DFT results

We ran r²SCAN on GaAlBi [P-1] and found that its ε′(633 nm) is -23 and its imaginary part of the dielectric constant at a wavelength of 633 nm is 34.
We ran r²SCAN on Ti2Mo3Si4 [P21/c] and found that its ε′(633 nm) is -0.15 and its imaginary part of the dielectric constant at a wavelength of 633 nm is 16.
When Sr3Pd4In2 [C2/m] is calculated with r²SCAN, the ε′(633 nm) is -5.2 and the imaginary part of the dielectric constant at a wavelength of 633 nm is 8.1.
When GeAsTe2 [Pmmm] is calculated with r2SCAN+rVV10, the ε′(633 nm) is -37 and the imaginary part of the dielectric constant at a wavelength of 633 nm is 23.
We ran r2SCAN+rVV10 on Y4SbTe7 [P-4m2] and found that its ε′(633 nm) is 5.7 and its imaginary part of the dielectric constant at a wavelength of 633 nm is 4.5.
We ran r²SCAN on Ba2Pd4GaSn3 [P-4m2] and found that its ε′(633 nm) is -10 and its imaginary part of the dielectric constant at a wavelength of 633 nm is 9.9.
When ZrCu2Cd [Fm-3m] is calculated with r²SCAN, the ε′(633 nm) is -1.2 and the imaginary part of the dielectric constant at a wavelength of 633 nm is 10.
We ran r²SCAN on YIrIn4Ga [P4/mmm] and found that its ε′(633 nm) is -1.2 and its imaginary part of the dielectric constant at a wavelength of 633 nm is 25.
When Hf6PtAs2 [P-62m] is calculated with r²SCAN, the ε′(633 nm) is 0.51 and the imaginary part of the dielectric constant at a wavelength of 633 nm is 27.
We ran r²SCAN on Ta5AlB2 [I4/mcm] and found that its ε′(633 nm) is 4.4 and its imaginary part of the dielectric constant at a wavelength of 633 nm is 21.
We ran r²SCAN on Sc6CrGa2 [P-62m] and found that its ε′(633 nm) is -0.51 and its imaginary part of the dielectric constant at a wavelength of 633 nm is 13.
We ran r²SCAN on Y3CuGa3Ge2 [P-62m] and found that its ε′(633 nm) is 3.6 and its imaginary part of the dielectric constant at a wavelength of 633 nm is 22.
We ran r²SCAN on Sc3GaO [C2/m] and found that its ε′(633 nm) is 0.66 and its imaginary part of the dielectric constant at a wavelength of 633 nm is 16.
When SrPd2Bi2 [P21/m] is calculated with r2SCAN+rVV10, the ε′(633 nm) is -5.2 and the imaginary part of the dielectric constant at a wavelength of 633 nm is 9.1.
We ran r²SCAN on Ag7Te [Fm-3m] and found that its ε′(633 nm) is -17 and its imaginary part of the dielectric constant at a wavelength of 633 nm is 12.
We ran r²SCAN on La2Pd3Zn4In [P-4m2] and found that its ε′(633 nm) is -7.8 and its imaginary part of the dielectric constant at a wavelength of 633 nm is 12.
When Ca5Au4Bi [P4/mmm] is calculated with r²SCAN, the ε′(633 nm) is -6.3 and the imaginary part of the dielectric constant at a wavelength of 633 nm is 7.0.
We ran r²SCAN on Ti2NiIrCu2Ga2 [P-4m2] and found that its ε′(633 nm) is 7.2 and its imaginary part of the dielectric constant at a wavelength of 633 nm is 23.
When InSnSb [P63mc] is calculated with r2SCAN+rVV10, the ε′(633 nm) is -23 and the imaginary part of the dielectric constant at a wavelength of 633 nm is 30.
When Cu5S4 [I-42m] is calculated with r²SCAN, the ε′(633 nm) is -1.5 and the imaginary part of the dielectric constant at a wavelength of 633 nm is 0.94.
We ran r2SCAN+rVV10 on ZrBi2 [I4/mcm] and found that its ε′(633 nm) is 11 and its imaginary part of the dielectric constant at a wavelength of 633 nm is 32.
When La2Cu3AuAs4 [P-4m2] is calculated with r²SCAN, the ε′(633 nm) is 5.1 and the imaginary part of the dielectric constant at a wavelength of 633 nm is 24.
We ran r²SCAN on La5Sn [C2/m] and found that its ε′(633 nm) is -11 and its imaginary part of the dielectric constant at a wavelength of 633 nm is 22.
When Mg3ZrRh2 [Amm2] is calculated with r²SCAN, the ε′(633 nm) is 0.42 and the imaginary part of the dielectric constant at a wavelength of 633 nm is 19.